Computed values

the HgxZn1−xSe (x = 0.5)–InxAl1−xP (x = 0.6875) heterointerface grown on In0.25Ga0.75As(110) was studied in HSE06+SOC, where its Ev(first layer) - Ev(second layer) equals 0.207 eV, its theoretical Eg(first layer) equals 0.827 eV and its theoretical Eg(second layer) equals 2.08 eV.